non-crystalline Ga-Zn oxide of metal composition Ga:Zn = 1:2, Zn atom (neighbours O at 1.97, 2.07 and 2.08 Å; nearest metal Ga at 2.85 Å; 3.69 Å from the defect) with the most spin in its sphere at an O vacancy holding one H (charge 0; as H on metal; the missing O was bonded to 1 Ga and 3 Zn; nearest metals Ga at 1.7 Å, Zn at 2.0 Å, Zn at 2.8 Å, Zn at 3.1 Å and Ga at 3.5 Å) by r²SCAN (remark: not checked against measurements; a learned potential made the glass; the structure isn't a minimum in HSE06; it may ionize in a larger cell; the isotropic part lacks core polarization; this form is never the stable one in HSE06) -> contact hyperfine coupling to the Zn-67 nucleus 697 MHz, smallest-magnitude principal component of the zinc-67 hyperfine interaction 688 MHz, principal ⁶⁷Zn hyperfine coupling constant of intermediate magnitude 689 MHz, ⁶⁷Zn HFC tensor principal value of greatest magnitude 714 MHz
amorphous Ga-Zn oxide (Ga:Zn = 1:5), Zn atom (neighbours O at 1.95 and 2.00 Å; H at 1.64 Å; nearest metal Ga at 3.08 Å; 1.64 Å from the defect) at an O vacancy holding one H (charge 0; as H on metal; the missing O was bonded to 4 Zn; nearest metals Zn at 1.9 Å, Zn at 2.0 Å, Zn at 2.1 Å, Zn at 2.4 Å and Zn at 3.6 Å) by HSE06 on r2SCAN geometries (remark: not checked against measurements; a learned potential made the glass; the isotropic part lacks core polarization; this form is never the stable one in HSE06) -> contact hyperfine coupling to the Zn-67 nucleus -12.5 MHz, smallest-magnitude principal component of the zinc-67 hyperfine interaction -9.0 MHz, principal ⁶⁷Zn hyperfine coupling constant of intermediate magnitude -13.5 MHz, ⁶⁷Zn HFC tensor principal value of greatest magnitude -14.9 MHz
a-In–Ga–Zn–O with cation ratio In:Ga:Zn = 1:1:2, Zn atom (neighbours O at 1.87, 1.99, 2.02 and 2.03 Å; nearest metal Zn at 2.95 Å; 4.84 Å from the defect) at an O vacancy with one H 3.1 Å away (charge 0; as H on metal; the missing O was bonded to 2 Ga and 1 Zn; the metals nearest to the vacant site are In at 1.9 Å, Zn at 2.2 Å, Ga at 2.7 Å, In at 3.0 Å and Ga at 3.1 Å) by LAK on r2SCAN geometries (remark: not checked against measurements; a learned potential made the glass; it may ionize in a larger cell; the isotropic part lacks core polarization; this form is never the stable one in HSE06) -> contact hyperfine coupling to the Zn-67 nucleus 15.6 MHz, smallest-magnitude principal component of the zinc-67 hyperfine interaction 14.3 MHz, principal ⁶⁷Zn hyperfine coupling constant of intermediate magnitude 14.8 MHz, ⁶⁷Zn HFC tensor principal value of greatest magnitude 17.6 MHz
a-In–Ga–Zn–O with cation ratio In:Ga:Zn = 1:3:6, Zn atom (neighbours O at 1.91, 1.93, 2.07 and 2.11 Å; nearest metal Zn at 2.88 Å; 6.22 Å from the defect) at an O vacancy holding one H (charge 0; as H on metal; the missing O was bonded to 1 In, 1 Ga and 2 Zn; nearest metals Ga at 1.9 Å, Zn at 2.0 Å, Zn at 2.3 Å, In at 2.8 Å and Ga at 3.6 Å) by LAK on r2SCAN geometries (remark: not checked against measurements; a learned potential made the glass; it may ionize in a larger cell; the isotropic part lacks core polarization; this form is never the stable one in HSE06) -> contact hyperfine coupling to the Zn-67 nucleus 27.6 MHz, smallest-magnitude principal component of the zinc-67 hyperfine interaction 25.6 MHz, principal ⁶⁷Zn hyperfine coupling constant of intermediate magnitude 26.3 MHz, ⁶⁷Zn HFC tensor principal value of greatest magnitude 30.9 MHz
non-crystalline In-Zn oxide of metal composition In:Zn = 1:5, Zn atom (neighbours O at 1.93, 2.02 and 2.02 Å; H at 1.67 Å; nearest metal Zn at 2.70 Å; 1.67 Å from the defect) at an O vacancy holding one H (charge 0; as H on metal; the missing O was bonded to 2 In and 1 Zn; nearest metals Zn at 2.0 Å, In at 2.1 Å, In at 2.6 Å, Zn at 2.8 Å and Zn at 3.0 Å) by r²SCAN (remark: not checked against measurements; a learned potential made the glass; it may ionize in a larger cell; the isotropic part lacks core polarization; this form is never the stable one in HSE06) -> contact hyperfine coupling to the Zn-67 nucleus 93.0 MHz, smallest-magnitude principal component of the zinc-67 hyperfine interaction 88.0 MHz, principal ⁶⁷Zn hyperfine coupling constant of intermediate magnitude 89.0 MHz, ⁶⁷Zn HFC tensor principal value of greatest magnitude 102 MHz